amorphous multicomponent oxide with In, Ga and Zn cations in a mole ratio of 1:2:1, O atom (of those within 4 Å) whose 1s level changes most at an O vacancy holding one H (charge -1; with two electrons trapped on metals); HSE06 on r²SCAN geometries (remark: such values missed their lab check; a learned potential made the glass; some sites may ionize in a larger cell; some sites aren't minima in HSE06; some sites include a lasting rearrangement of the glass; most sites are probably less stable than at charge +1); size of the quadrupole coupling C_Q of ¹⁷O (mean over the 4 sites where it's bonded to 1 In, 1 Ga and 1 Zn): 3.99 MHz
amorphous In-Ga-Zn oxide (In:Ga:Zn = 3:1:1), O atom (of those within 4 Å) whose 1s level changes most at interstitial H (charge -1); LAK on r²SCAN geometries (remark: such values missed their lab check; a learned potential made the glass; some sites aren't minima in HSE06; some sites include a lasting rearrangement of the glass; most sites probably have a lower form); size of the quadrupole coupling C_Q of ¹⁷O (mean over 32 sites): 3.59 MHz; size of the quadrupole coupling C_Q of ¹⁷O (lowest of 32 sites): 1.76 MHz; size of the quadrupole coupling C_Q of ¹⁷O (highest of 32 sites): 5.08 MHz; scatter (1σ) of the size of the quadrupole coupling C_Q of ¹⁷O (over 32 sites): 0.97 MHz; size of the quadrupole coupling C_Q of ¹⁷O (mean over the 3 sites where it's bonded to 2 In and 1 Ga): 4.33 MHz; size of the quadrupole coupling C_Q of ¹⁷O (mean over the 4 sites where it's bonded to 2 In and 1 Zn): 3.98 MHz
amorphous multicomponent oxide with In, Ga and Zn cations in a mole ratio of 5:1:6, O atom (of those within 4 Å) whose 1s level changes most at an O vacancy holding one H (charge +1); LAK on r²SCAN geometries (remark: such values missed their lab check; a learned potential made the glass; some sites include a lasting rearrangement of the glass); size of the quadrupole coupling C_Q of ¹⁷O (mean over the 7 sites where it's bonded to 1 In and 3 Zn): 2.50 MHz
amorphous multicomponent oxide with In, Ga and Zn cations in a mole ratio of 5:1:3, O atom (of those within 4 Å) whose 1s level changes most at interstitial H (charge -1); DFT (r2SCAN) (remark: such values missed their lab check; a learned potential made the glass; some sites include a lasting rearrangement of the glass; most sites probably have a lower form); size of the quadrupole coupling C_Q of ¹⁷O (mean over 24 sites): 3.25 MHz; size of the quadrupole coupling C_Q of ¹⁷O (lowest of 24 sites): 0.83 MHz; size of the quadrupole coupling C_Q of ¹⁷O (highest of 24 sites): 5.75 MHz; scatter (1σ) of the size of the quadrupole coupling C_Q of ¹⁷O (over 24 sites): 1.47 MHz; size of the quadrupole coupling C_Q of ¹⁷O (mean over the 3 sites where it's bonded to 2 In and 1 Zn): 4.67 MHz; size of the quadrupole coupling C_Q of ¹⁷O (mean over the 5 sites where it's bonded to 2 In and 2 Zn): 2.25 MHz
amorphous oxide of Ga and Zn in the atomic ratio 1:2, O atom (of those within 4 Å) whose 1s level changes most at an O vacancy (charge +2); HSE06 on r²SCAN geometries (remark: such values missed their lab check; a learned potential made the glass; most sites include a lasting rearrangement of the glass); size of the quadrupole coupling C_Q of ¹⁷O (mean over the 6 sites where it's bonded to 1 Ga and 2 Zn): 5.16 MHz; size of the quadrupole coupling C_Q of ¹⁷O (mean over the 10 sites where it's bonded to 1 Ga and 3 Zn): 3.22 MHz